Crystal & Space group & Functional & Result \\
\hline
Ba₂As₃ & P2₁/c, No. 14 & r2SCAN+rVV10 & mean Bader charge (Ba) 1.31 e; mean Bader charge (As) -0.87 e \\
YScO₂(O₂) & Cm, No. 8 & DFT (r2SCAN) & mean Bader charge (Y) 2.22 e; mean Bader charge (Sc) 2.11 e; mean Bader charge (O) -1.08 e \\
MgZnGa₄ & Pmmm, No. 47 & DFT (r2SCAN) & mean Bader charge (Mg) 1.53 e; mean Bader charge (Zn) 0.05 e; mean Bader charge (Ga) -0.40 e \\
LiAlSi₂O₆ & C2/c, No. 15 & DFT (r2SCAN) & mean Bader charge (Li) 0.92 e; mean Bader charge (Al) 2.61 e; mean Bader charge (Si) 3.34 e; mean Bader charge (O) -1.70 e \\
Ce3CmV4O16 & C222 & r2SCAN+U & mean Bader charge (Ce) 2.25 e; mean Bader charge (Cm) 2.24 e; mean Bader charge (V) 2.28 e; mean Bader charge (O) -1.13 e \\
Rb3CdB5O10 & P21/c & DFT (r2SCAN) & mean Bader charge (Rb) 0.88 e; mean Bader charge (Cd) 1.32 e; mean Bader charge (B) 2.41 e; mean Bader charge (O) -1.60 e \\
Ba₃Ag₄Zn₂ & C2/m, No. 12 & DFT (r2SCAN) & mean Bader charge (Ba) 1.23 e; mean Bader charge (Ag) -0.75 e; mean Bader charge (Zn) -0.34 e \\
La3CSb & Pm-3m & r2SCAN+rVV10 & mean Bader charge (La) 1.30 e; mean Bader charge (C) -1.99 e; mean Bader charge (Sb) -1.91 e \\
RhPt₂Zn & P4/mmm, No. 123 & DFT (r2SCAN) & mean Bader charge (Rh) 0.00 e; mean Bader charge (Pt) -0.37 e; mean Bader charge (Zn) 0.74 e \\
Y₂Pd₃AgGe₄ & P4̄m2, No. 115 & DFT (r2SCAN) & mean Bader charge (Y) 1.78 e; mean Bader charge (Pd) -0.88 e; mean Bader charge (Ag) -0.33 e; mean Bader charge (Ge) -0.15 e \\
Ce₄GePo₃ & I4/mmm, No. 139 & r2SCAN+rVV10 & mean Bader charge (Ce) 1.46 e; mean Bader charge (Ge) -1.89 e; mean Bader charge (Po) -1.31 e \\
Hf₂Ni₄ZnIn & P3̄m1, No. 164 & DFT (r2SCAN) & mean Bader charge (Hf) 1.65 e; mean Bader charge (Ni) -0.85 e; mean Bader charge (Zn) 0.01 e; mean Bader charge (In) 0.08 e \\
Cs2TlI5 & I4mm & r2SCAN+rVV10 & mean Bader charge (Cs) 0.85 e; mean Bader charge (Tl) 0.78 e; mean Bader charge (I) -0.50 e \\
La₃MoO₇ & Cmcm, No. 63 & r2SCAN+U & mean Bader charge (La) 2.15 e; mean Bader charge (Mo) 2.67 e; mean Bader charge (O) -1.30 e \\
RbMg(NH)(NH₂) & Pnma, No. 62 & r2SCAN+rVV10 & mean Bader charge (Rb) 0.81 e; mean Bader charge (Mg) 1.69 e; mean Bader charge (N) -1.65 e; mean Bader charge (H) 0.27 e \\
TiPd₉Sb₂ & P4/mmm, No. 123 & DFT (r2SCAN) & mean Bader charge (Ti) 1.59 e; mean Bader charge (Pd) -0.31 e; mean Bader charge (Sb) 0.58 e \\